Calculated properties

Within DFT-r2SCAN, gamma-Cu3Sn [Fm-3m, #225] is found to have a formation energy of 0.08 eV per atom. As measured, Cu3Sn (ε) has a formation enthalpy of -30 kJ/mol.
Within PET-MAD-S 1.6 (machine-learned potential), rhombohedral Au2PSe [R-3m, #166] is found to have a formation energy of 0.16 eV per atom.
Within MACE-MPA-0+D3(BJ) (machine-learned potential), tetragonal YHf2NbO8 (yttrium hafnium niobium oxide) [I-4m2, #119] is found to have a formation energy of -3.16 eV per atom.
tetragonal Ca2MoO4 (calcium molybdenum oxide) [I4/mmm, #139] was studied in RPA@r2SCAN, where its formation energy equals -2.63 eV per atom.
rhombohedral ordered NbGa0.5Al1.5 [R-3m, #166] was studied in DFT-r2SCAN, where its formation energy equals -0.33 eV per atom.
hexagonal intermetallic K2NaBi [P63/mmc, #194] was studied in PET-MAD-S 1.6 (machine-learned potential), where its formation energy equals -0.55 eV per atom.
monoclinic intermetallic TiAu6Pb [C2/m, #12] was studied in DFT-PBEsol, where its formation energy equals -0.16 eV per atom.
monoclinic Pd4Te3SeBr8 [Cm, #8] was studied in MACE-MPA-0+D3(BJ) (machine-learned potential), where its formation energy equals -0.52 eV per atom.
Within DFT-PBEsol, tetragonal Fe2Ni9Si (iron nickel silicide) [P4/mmm, #123] is found to have a formation energy of -0.21 eV per atom.
Rh4AuMg3 [I41/amd] was studied in DFT-r2SCAN, where its formation energy equals -0.32 eV per atom.
orthorhombic ordered In0.6Al0.4P0.4As0.6 [Imm2, #44] was studied in DFT-r2SCAN, where its formation energy equals -0.47 eV per atom.
Within DFT-r2SCAN, orthorhombic intermetallic ScRhGa [Pnma, #62] is found to have a formation energy of -0.94 eV per atom.
trigonal LaInGeN2O2 [P3m1, #156] was studied in MS-PBEl, where its formation energy equals -0.89 eV per atom.
Within PET-OMAD-S (machine-learned potential), Rb2ZrClBr5 [I4mm] is found to have a formation energy of -1.80 eV per atom.
Sc2LiAgTe4 [Ima2] was studied in PET-MAD-S 1.6 (machine-learned potential), where its formation energy equals -1.15 eV per atom.
Within DFT (LDA), orthorhombic ordered Ba0.25Ca0.75S [Cmmm, #65] (remark: doubtful: it includes the strain energy of another functional's geometry) is found to have a formation energy of -2.24 eV per atom.
monoclinic Sr2ZrPbO6 (strontium zirconium lead oxide) [C2/m, #12] was studied in SOGGA11, where its formation energy equals -2.12 eV per atom.
Within DFT-HSE06, rhombohedral InB6As7 [R3, #146] is found to have a formation energy of 0.00 eV per atom.
Within r2SCAN+SOC, rhombohedral Zr2GaB (zirconium gallium boride) [R-3m, #166] is found to have a formation energy of -0.55 eV per atom.
Within DFT (LDA), trigonal ordered CdS0.5Se0.5 [P3m1, #156] (remark: doubtful: it includes the strain energy of another functional's geometry) is found to have a formation energy of -0.58 eV per atom.
rhombohedral SrGeF [R-3m, #166] was studied in DFT-HSE06, where its formation energy equals -2.26 eV per atom.
Within DFT (LDA), trigonal TiVSn2S8 (titanium vanadium tin sulfide) [P-3m1, #164] (remark: doubtful: it includes the strain energy of another functional's geometry) is found to have a formation energy of -0.78 eV per atom.
Within DFT-HSE06, orthorhombic Hg2MnPN4 [Fmm2, #42] is found to have a formation energy of 0.26 eV per atom.
Ta2Au [Fmmm] was studied in RPA@r2SCAN, where its formation energy equals -0.09 eV per atom.
Within MACE-MPA-0 (machine-learned potential), Zr2CrAg [P4/mmm] (remark: doubtful: it relaxed to a cell whose proportions differ from the given one's by over 8%) is found to have a formation energy of 0.03 eV per atom.
orthorhombic intermetallic La4Au3Li [Pmm2, #25] was studied in PET-OMAD-S (machine-learned potential) (remark: doubtful: it relaxed to a cell whose proportions differ from the given one's by over 8%), where its formation energy equals -0.60 eV per atom.
Within DFT-PBEsol, hexagonal intermetallic Zr2Ir2SnAl [P-6m2, #187] is found to have a formation energy of -0.72 eV per atom.
Within r2SCAN+D3(BJ), orthorhombic CISb [Pmmn, #59] is found to have a formation energy of 1.31 eV per atom.
tetragonal intermetallic CaScAl6 [P4/mmm, #123] was studied in vdW-DF-C09 (remark: doubtful: it includes the strain energy of another functional's geometry), where its formation energy equals -0.35 eV per atom.
Cu4Se [P-421c] was studied in DFT-PBEsol, where its formation energy equals 0.21 eV per atom.
Within PET-OMat-S (machine-learned potential), MgZrPdIn [F-43m] is found to have a formation energy of -0.43 eV per atom.
Within DFT (LDA), monoclinic Ge2BiIn3Te8 [Pm, #6] (remark: doubtful: it includes the strain energy of another functional's geometry) is found to have a formation energy of -0.18 eV per atom.